Calculated properties

Within SevenNet-l3i5 (machine-learned potential), MoRu (P3̄m1) is found to have a formation energy of 0.24 eV/atom.